First-principles data

compound	symmetry	system	method	remark	surface formation energy [J/m2]
tetragonal Sc2FeAg(110)	P4/mmm	6.6 Å slab	r²SCAN	doubtful	1.67
Ti2Cu3Si	P63/mmc	(10-10) surface, 12.6 Å film	HSEsol	doubtful: it includes the strain energy of another functional's geometry	2.09
tetragonal Lu2BiO2(101)	I4/mmm	10.9 Å slab	rMS-RPBEl	doubtful: it includes the strain energy of another functional's geometry	0.83
tetragonal Sc4RhGa3(110)	P4/mmm	4.7 Å slab	HSE06	doubtful: it includes the strain energy of another functional's geometry	1.35
trigonal Mg3RhCu2(10-10)	P-3m1	7.6 Å slab	r²SCAN	-	1.27
monoclinic Pb4SSeTe2(010)	Cm	11.0 Å slab	PET-OMAD-S (machine-learned potential)	-	0.43
tetragonal Sc3PdNi2(110)	P4/mmm	4.5 Å slab	PET-OMat-S (machine-learned potential)	-	1.09
Ta5VMo4	P4/mmm	(110) surface, 9.0 Å film	r2SCAN+SOC	doubtful: it includes the strain energy of another functional's geometry	2.79
monoclinic Fr2Na3I5(010)	C2/m	4.9 Å slab	r²SCAN	-	0.13
tetragonal Cd2GeSe4(101)	I-42m	5.2 Å slab	HSE06	-	0.20
LaCoPdP2	P4/nmm	(110) surface, 4.1 Å film	LDA	doubtful: it includes the strain energy of another functional's geometry	1.42
trigonal PdNi2(10-10)	P-3m1	9.0 Å slab	vdW-DF2	doubtful: it includes the strain energy of another functional's geometry	1.12
BaPdP	I41md	(110) surface, 12.4 Å film	rev-vdW-DF2	doubtful: it includes the strain energy of another functional's geometry	0.79
trigonal NaLiBe2As2(11-20)	P-3m1	9.5 Å slab	PET-OMAD-S+D3(BJ) (machine-learned potential)	-	0.91
Sc6ZnAl5	Cmmm	(010) surface, 14.2 Å film	LDA	doubtful: it includes the strain energy of another functional's geometry	1.58
tetragonal RhNi4(110)	I4/mmm	3.6 Å slab	PBEsol	-	2.57